{"compound": "calcium tin fluoride (Ca3SnF2)", "space_group": "Cmcm", "method": "r2SCAN with spin–orbit coupling", "remark": "The undoped crystal's own electrons and holes change the coefficient by 10 μV/K or more up to 10¹⁸ per cm³ at 900 K, and the second set's often at heavier doping and lower temperature too. Those values hang on the gap, and on giving electrons and holes the same relaxation time. r2SCAN usually makes a gap too narrow. HSE06 gives these bands a gap of 1.39 eV", "thermopower S (undoped, a direction, 600 K) [μV K⁻¹]": 134, "intrinsic Seebeck coefficient along the b axis at 600 K [μV K⁻¹]": -251}